compound, symmetry, theory, cell volume per atom [Å³ per atom]
Hf2ZrW2C5, "R-3m, #166", r²SCAN, 11.5